Computed values

With r2SCAN+rVV10, we obtain for the neutral point defect V_O in monoclinic ferric arsenate (O-rich) a formation energy of 2.5 eV.
Calculations on a neutral N vacancy in Mg3AsN (R-3c) (N-rich) with r2SCAN meta-GGA yield a formation energy of 4.4 eV.
With r2SCAN meta-GGA, we obtain for the neutral point defect v_V in vanadium monosulfide (P63/mmc, #194) (V-rich) a formation energy of 1.8 eV.
With r2SCAN meta-GGA, we obtain for the neutral point defect V_Cu in KNa2Cu2AgP2 (C2/m, #12) (Cu-rich) a formation energy of 1.2 eV.
Calculations on a neutral Se vacancy in LiSr3AlSb2Se2 (P2/m) (Se-rich) with r2SCAN meta-GGA yield a formation energy of 5.2 eV.
With r2SCANh, we obtain for a neutral O vacancy in delafossite CuAlO2 (R-3m) (O-rich) a formation energy of 6.2 eV.
Calculations on the neutral point defect V_Mg in MgNiIr (Cmcm, #63) (Mg-rich) with r2SCAN meta-GGA yield a formation energy of 2.7 eV.
With r2SCAN+U, we obtain for the neutral point defect V_O in nickel stannate (R-3, #148) (O-rich) a formation energy of 4.4 eV.